First-principles data

Compound, System, Theory, Remark, Result
"SiO2(101) (α-cristobalite) with a trimethylsilyl (TMS) coverage of 2.4 nm⁻², bound through O, and an OH coverage of 2.4 nm⁻²", "etch step (*O)Si(CH3)3 + H2O(g) → (*O)Si(CH3)2(OH) + CH4(g) (H2O replacing CH3), 1.63 nm² cell", ωB97M-V//r2SCAN+rVV10, r2SCAN+rVV10 missed its lab check on barriers, activation barrier relative to the adsorbed state 2.43 eV; ETS relative to the separated reactants 1.68 eV; reverse reaction barrier with the products still adsorbed 3.20 eV
"Si(100)-(2×1), with one H on each dimer atom", "etch step (*Si)2(*SiH)SiF + H2O(g) → (*Si)2SiF(OH) + *SiH2 (H2O breaking the Si-Si dimer bond), 1.18 nm² cell", RPBE//r2SCAN+rVV10, r2SCAN+rVV10 missed its lab check on barriers, "activation barrier relative to the adsorbed state 1.26 eV; ETS relative to the separated reactants 1.30 eV; transition-state energy relative to the final state, ETS − EFS 1.76 eV; overall barrier (largest rise from any state to a later one) 1.30 eV"